- Li2CaSiSe4 (I-4): DFT (PBEsol) average electron effective mass 0.68 m_0
- Ag1 Cs1 I2 (P4/nmm, #129): LDA+SOC average electron effective mass 0.40 m_0
- Na6 O1 Te2 (P-3m1, #164): mBJ average electron effective mass 0.33 m_0
- S3 Se1 Tl3 V1 (R3m, #160): hybrid DFT (HSE06) (remark: doubtful) average electron effective mass 1.26 m_0
- Cl6 Li2 Zr1 (R-3, #148): DFT (LDA) (remark: doubtful) average electron effective mass 2.87 m_0
- As3 Ge4 P1 Se4 (P1, #1): DFT (r2SCAN) (remark: doubtful) average electron effective mass 0.57 m_0
- La1 Nb1 O6 Sr2 (I4/m, #87): MS-B86bl average electron effective mass 0.89 m_0
- Be4 O1 Se3 (Amm2, #38): r2SCAN-L average electron effective mass 0.41 m_0